Computed values

YIn2AlO6 (R3), +0.8% uniaxial strain along [0001] by DFT (r2SCAN) → electron effective mass 0.33 mₑ
HfTiZr2O8 (I-42m, tetragonal), +0.75% axial strain in the [001] direction by DFT (PBE) → electron effective mass 2.96 mₑ
BiSbSe4 (Cmcm) by DFT (r2SCAN) → electron effective mass 0.97 mₑ
KNbSe3 (R3m) by DFT (r2SCAN) → electron effective mass 0.42 mₑ
KNbO3 (P4mm, tetragonal), -1.5% axial strain in the [110] direction by DFT (r2SCAN) (remark: doubtful) → electron effective mass 0.44 mₑ
GaSe, nanosheet by PW91 → electron effective mass 0.15 mₑ
InAl3As4 (R3m), +1.6% biaxial strain in the (0001) plane, other dimensions held by DFT (PBE) → electron effective mass 0.06 mₑ
GeSi2N4 (Pm, monoclinic), (010)-plane biaxial strain: -2.25% by GFN1-xTB (tight binding) → electron effective mass 0.84 mₑ
CuHFCl (R3m), +2% biaxial strain in the (0001) plane, other dimensions held by r²SCAN+D4 → electron effective mass 0.39 mₑ
WMo3O12 (Pm, monoclinic) by rev-vdW-DF2 → electron effective mass 0.88 mₑ
cubic ZrO2 (Fm-3m, cubic) by DFT (r2SCAN) → electron effective mass 0.85 mₑ
K2Al2SO3 (R-3m) by DFT (PBE) → electron effective mass 0.41 mₑ